Simulation summary

According to r2SCAN, AlCuPt2 in P4/mmm has a magnetic moment of 0.00 μ_B/atom.